Calculated properties

| Crystal | Symmetry | Functional | Remark | Result |
|---|---|---|---|---|
| orthorhombic CaZrO<sub>3</sub>(001) grown on cubic InSb(110) | - | r2SCAN+rVV10 with HSE06 band edges | - | VBM of CaZrO<sub>3</sub> relative to InSb -3.51 eV; CBM of CaZrO<sub>3</sub> relative to InSb 2.04 eV |
| orthorhombic Zr<sub>3</sub>AlN(010)/cubic TaN(100) interface, lattice match 2 | - | r2SCAN+rVV10 | - | work of separation W<sub>sep</sub> 3.58 J m⁻²; closest atomic contact across the interface 2.19 angstrom; ΔΦ (Zr<sub>3</sub>AlN relative to TaN) 1.07 eV |
| cubic RuSi(110)/antiferroelectric PbZrO<sub>3</sub>(100) interface | - | r2SCAN+rVV10 | - | work of separation W<sub>sep</sub> 1.34 J m⁻²; closest atomic contact across the interface 1.61 angstrom; dipole potential step across the interface 1.21 eV |
| MnAl<sub>3</sub> | P6<sub>3</sub>/mmc, #194 | r2SCAN | - | modulus of elasticity in shear 66 GPa; tensile modulus 160 GPa |
| ZnS0.3125Te0.6875/Hg0.125Cd0.875S0.9375Se0.0625 on GaAs(001) | - | HSE06+SOC | - | CBM of Hg<sub>0.125</sub>Cd<sub>0.875</sub>S<sub>0.9375</sub>Se<sub>0.0625</sub> relative to ZnS<sub>0.3125</sub>Te<sub>0.6875</sub> -1.29 eV; VBM of ZnS<sub>0.3125</sub>Te<sub>0.6875</sub> relative to Hg<sub>0.125</sub>Cd<sub>0.875</sub>S<sub>0.9375</sub>Se<sub>0.0625</sub> 1.32 eV; theoretical bandgap of ZnS<sub>0.3125</sub>Te<sub>0.6875</sub> 1.68 eV; theoretical bandgap of Hg<sub>0.125</sub>Cd<sub>0.875</sub>S<sub>0.9375</sub>Se<sub>0.0625</sub> 1.71 eV |
| monolayer PdSe2 on MoSi2(110) | - | r2SCAN+rVV10 | the sheet didn't stay whole | unrelaxed work of adhesion 2.12 J m⁻²; equilibrium interlayer distance d<sub>eq</sub> 2.59 angstrom; WF of the contact 4.17 eV; vacuum level with the sheet relative to that without it 0.780 eV |
| tetragonal Sm<sub>2</sub>O<sub>2</sub>Te(101)/TiO<sub>2</sub>(110) (P4<sub>2</sub>/mnm) interface | - | r2SCAN+rVV10 | - | work of separation W<sub>sep</sub> 0.988 J m⁻²; closest atomic contact across the interface 2.36 angstrom; dipole potential step across the interface -2.10 eV |
| interface of PbSnO<sub>3</sub> with PbHfO<sub>3</sub> on a (001) LaInO<sub>3</sub> substrate | - | a dielectric-dependent hybrid+SOC | - | VBM of PbSnO<sub>3</sub> relative to PbHfO<sub>3</sub> -0.294 eV; theoretical bandgap of PbSnO<sub>3</sub> 2.99 eV; theoretical bandgap of PbHfO<sub>3</sub> 3.33 eV |